When the (010) P2Te3 surface in Pnma, orthorhombic (film 3.8 angstroms in thickness) is calculated with DFT-HSE06, the computed energy band gap is 1.97 eV.
When the (11-20) surface of Ga2Al2SbAs3 in R3m (10.4 Å film) is calculated with DFT (LDA) (remark: doubtful: it includes the strain energy of another functional's geometry), the surface energy σ is 0.76 J m-2.
We ran Stillinger-Weber (force field) on Zn2Cd2SSeTe2 in Pm, monoclinic and found that its polycrystalline transverse sound velocity is 2.251 km s⁻¹ and its θ_D from elastic constants is 248.8 K.
We ran DFT-HSE06 on In on the Mo site (next to 6 Se) in ordered MoS0.5Se1.5 in P3m1, trigonal (12.5% In-doped, under -0.75% (0001) epitaxial strain) (remark: doubtful: the step to a band edge, which was taken from another method's bands, may not hold here) and found that its computed energy gap between occupied and unoccupied states is 0.000 eV.
When Ba4Nb2O9 in P63/m, hexagonal is calculated with HSE06@PBE, the computed largest spacing between adjacent energy levels near the Fermi level is 5.527 eV and the computed energy gap between occupied and unoccupied states is 5.527 eV.
When a neutral Ti monovacancy in CsCl-type TiRu (ruthenium-rich, 32 atoms/cell) is calculated with SevenNet-l3i5 (machine-learned potential), the E_f is 1.65 eV.
We ran DFT-PBE on Al3P2As in Imm2, orthorhombic and found that its computed energy band gap is 1.50 eV.
When V3MoO8 in Immm, orthorhombic is calculated with DFT (LDA), the net magnetization is 0.00 μB per atom.
We ran DFT-PBEsol on the (11-20) ordered In0.5Al0.5N surface in R3m, rhombohedral (film 6.6 angstroms in thickness) and found that its average nearest-neighbor distance ⟨d_NN⟩ is 1.900 Å, its slab thickness between the outermost nuclei is 5.345 Å and its minimum atomic pair distance r_min is 1.809 Å.
We ran DFT (LDA) on the (10-10) NiAs-type SnCu surface (film 14.1 angstroms in thickness) and found that its average DOS within approximately ±0.2 eV of the Fermi level is 0.419 states/eV per atom.
We ran SevenNet-0 (machine-learned potential) on rock-salt LaTe in Fm-3m and found that its enthalpy of formation is -1.60 eV per atom. Experimentally, it has a formation enthalpy of -279.2 kJ/mol (298 K, Knudsen effusion mass spectrometry).
When CuO in P42/mmc is calculated with DFT-PBEsol, the average DOS within approximately ±0.2 eV of the Fermi level is 0.546 states/eV per atom and the average Fermi velocity is 3.062 10⁵ m/s.
When the (110) ordered Mg0.5Zn0.5O surface in P4/mmm, tetragonal (film 4.3 angstroms in thickness) is calculated with DFT-PBE, the average nearest-neighbor distance ⟨d_NN⟩ is 2.126 Å, the slab thickness between the outermost nuclei is 2.284 Å and the minimum atomic pair distance r_min is 2.106 Å.
We ran DFT (LDA) on a 2D sheet of Bi2Sb2SeSTe4 in Cm, monoclinic (3 ML) (remark: doubtful) and found that its CBM depth below vacuum is 5.78 eV.
When K2PdBrCl3 in Amm2, orthorhombic is calculated with DFT-r2SCAN (remark: doubtful: it includes the strain energy of another functional's geometry), the E_mix (ref. K2PdCl4 and K2PdBr4, both P4/mmm) is 0.804 meV/atom.
We ran DFT-r2SCAN on the (110) Ga3AsSb2 surface in Cmc21, orthorhombic (film 12.4 angstroms in thickness) (remark: doubtful: it includes the strain energy of another functional's geometry) and found that its surface energy σ is 0.50 J m-2.
We ran RPBE on a neutral C interstitial in HfTa2Mo2C5 in C2/m, monoclinic (cell size N_atoms = 30) and found that its average DOS within approximately ±0.4 eV of the Fermi level is 0.359 states/eV per atom.
When a neutral Nb vacancy (next to 4 C and 2 N) in Nb2CN in Pmm2 (32-atom cell, from the pure elements) is calculated with PET-OMat-S (machine-learned potential), the E_f is 5.06 eV.
When ordered Sn0.25Ge0.75S2 in I-42m, tetragonal is calculated with r2SCAN+D3(BJ)-ATM, the volume is 23.3 Å³/atom.
When a neutral N monovacancy in zirconium(IV) nitride (Zr3N4) in I41/amd, tetragonal (cell size N_atoms = 28) is calculated with DFT (LDA), the computed largest spacing between adjacent energy levels near the Fermi level is 0.576 eV and the computed energy gap between occupied and unoccupied states is 0.000 eV. In the lab, undoped Zr3N4 (cubic Th3P4 type, I-43d) shows a band gap of 1.6 eV (direct; spectroscopy combined with theory, soft X-ray spectroscopy).
When the (11-20) ordered Cd0.5Hg0.5Te surface in R3m, rhombohedral (film 6.9 angstroms in thickness) is calculated with DFT-HSE06, the computed energy band gap is 1.75 eV.
When the (001) cubic sodium selenoantimonate surface (film 18.5 angstroms in thickness) is calculated with DFT-PBEsol, the E_vac − E_VBM is 5.62 eV.
When a 2D sheet of ordered W0.5Mo0.5Te2 in C2/m, monoclinic (2 ML) is calculated with PBE0@PBE, the E_vac − E_VBM is 5.20 eV.
When the neutral C interstitial in fcc aluminum (cell size N_atoms = 36) is calculated with DFT (LDA), the average DOS within approximately ±0.4 eV of the Fermi level is 0.408 states/eV per atom.
We ran vdW-DF-C09 on Hf4Zr2C5N in Cm (remark: doubtful: it includes the strain energy of another functional's geometry) and found that its E_mix (ref. Hf2ZrN3 and Hf2ZrC3, both C2/m) is -31.86 meV/atom.
We ran PBE+D3(BJ) on ordered Al0.5Ga0.5F3 in P4/mmm, tetragonal (remark: doubtful: it includes the strain energy of another functional's geometry) and found that its E_mix (ref. AlF3 and GaF3, both Pm-3m) is 11.95 meV/atom.
We ran SCAN on the (110) surface of AlSb in F-43m (11.0 Å film) and found that its E_vac − E_VBM is 5.05 eV. In the lab, it shows an ionisation energy of 5.22 eV (single crystal, (110) face, 2e+17 carriers per cm³, 300 K, p-type, photoemission threshold).
We ran SevenNet-l3i5 (machine-learned potential) on the (100) Ag2AlGaAs2I2 surface in C2, monoclinic (film 6.1 angstroms in thickness) and found that its surface energy σ is 0.20 J m-2.
We ran optB88-vdW on ordered Mg0.5Zn0.5Cl2 in C2/m, monoclinic (in-plane biaxial strain of +1.6%, (100) orientation ({0001} in the parent hexagonal cell)) and found that its computed largest spacing between adjacent energy levels near the Fermi level is 4.199 eV and its computed energy gap between occupied and unoccupied states is 4.199 eV.
We ran DFT-PBE on the (11-20) Cu4Al3 surface in R-3m, rhombohedral (film 4.0 angstroms in thickness) (remark: doubtful: it includes the strain energy of another functional's geometry) and found that its surface energy σ is 1.42 J m-2.
When the (111) surface of In in Im-3m (10.7 Å film) is calculated with SCAN, the average DOS within approximately ±0.2 eV of the Fermi level is 0.464 states/eV per atom.
When TaSi3C2Ge2 in Pm is calculated with DFT-PBE, the lattice constant a is 5.128 Å, the cell length b is 2.994 Å, the lattice constant c is 7.624 Å and the ∠(a, c) of the conventional cell is 90.52 degrees.